Simulation summary

Q: What does rev-vdW-DF2 give for Ti(CH₃NCH₂)(N(CH₃)₂) adsorbed on Al-terminated Al₃Ti(110) (remark: the program warned about an electronic state)?
A: The shortest titanium-titanium bond from adsorbate to surface is 2.59 Å, the minimum adsorbate–surface Ti–Al distance is 2.71 Å, the minimum adsorbate–surface C–Al distance is 2.22 Å, the minimum adsorbate–surface N–Al distance is 1.97 Å, the Ti–C bond length in the adsorbate is 2.23 Å and the d_max(Ti-N) within the adsorbate is 2.10 Å.